Cr2Pd3Pt5 (Pm, #6)
functional: HSE06 hybrid DFT
remark: not the ground state; doubtful: the cell isn't fully relaxed
density of states within about 0.4 eV of the Fermi level: 0.638 states/eV per atom
spin polarisation near the Fermi level: 41.01 %
largest spin moment on one atom: 3.624 μB
energy of mixing from CrPd4 and CrPt4 in the I4/m structure: 0.741 meV/atom

InNb6Ru (Pm-3, #200), Ir_Ru, 1 of 4 replaced
functional: HSE06 hybrid DFT
density of states within about 0.4 eV of the Fermi level: 0.593 states/eV per atom